First-principles data

diamond cubic Si (space group Fd-3m), B on Si's site next to interstitial Si, charge 0, spin 1/2, about Cs symmetry, nucleus: Si with 4 Si at 2.32 to 2.38 Å, 4.58 Å from the atom with the most spin; r2SCAN on HSE06 geometries (remark: this charge is never the stable one; rough, as it's sensitive to the k-mesh; the isotropic part lacks core polarization); isotropic HFCC of ²⁹Si: -5.08 MHz; anisotropic part b of the silicon-29 hyperfine interaction (where A∥ = a + 2b): -2.68 MHz
beta-Si3N4, C_i, charge +3, spin 1/2, about Cs symmetry, nucleus: Si with 4 N at 1.72 to 1.75 Å, 4.32 Å from the atom with the most spin; DD-PBE0 on HSE06 geometries (remark: the isotropic part lacks core polarization); isotropic HFCC of ²⁹Si: -14.0 MHz; anisotropic part b of the silicon-29 hyperfine interaction (where A∥ = a + 2b): -1.61 MHz